cubic BaK3NaO12W3 [Ia-3, #206] / r2SCAN / modulus of rigidity (G) 12 GPa / Young's modulus 33 GPa
MnAlSi [P4/mmm] / r2SCAN+rVV10 / modulus of rigidity (G) 155 GPa / Young's modulus 367 GPa
Co2PtAl3 [P-3m1] / r2SCAN / modulus of rigidity (G) 102 GPa / Young's modulus 257 GPa
VO2Cl [Pnma] / r2SCAN+rVV10 / modulus of rigidity (G) 18 GPa / Young's modulus 43 GPa
tetragonal AgBBe2Te4 [I-42m, #121] / r2SCAN / modulus of rigidity (G) 35 GPa / Young's modulus 89 GPa
rhombohedral K2O6SbTa [R3, #146] / r2SCAN / modulus of rigidity (G) 35 GPa / Young's modulus 92 GPa
Na2Cd3Si3O10 [C2/c] / r2SCAN / modulus of rigidity (G) 39 GPa / Young's modulus 102 GPa
AgGaSiTe4 [I-4] / r2SCAN+rVV10 / modulus of rigidity (G) 16 GPa / Young's modulus 41 GPa
monoclinic O5Ti3 [C2/m, #12] / r2SCAN / modulus of rigidity (G) 96 GPa / Young's modulus 247 GPa
tetragonal AsCuKNaSe4 [I-4, #82] / r2SCAN+rVV10 / modulus of rigidity (G) 13 GPa / Young's modulus 33 GPa
Li2BeGeS4 [Pc] / r2SCAN / modulus of rigidity (G) 27 GPa / Young's modulus 69 GPa
Lu3Sc2Ge3 [P63/mcm] / r2SCAN / modulus of rigidity (G) 69 GPa / Young's modulus 164 GPa
tetragonal GaIn4N5 [P4_2/mnm, #136] / r2SCAN+rVV10 / modulus of rigidity (G) 52 GPa / Young's modulus 140 GPa
SiB4O8 [Pba2] / r2SCAN / modulus of rigidity (G) 121 GPa / Young's modulus 285 GPa
monoclinic As5Sn2 [C2/m, #12] / r2SCAN / modulus of rigidity (G) 10 GPa / Young's modulus 26 GPa
orthorhombic NiO2 [Pnma, #62] / r2SCAN+U / modulus of rigidity (G) 99 GPa / Young's modulus 248 GPa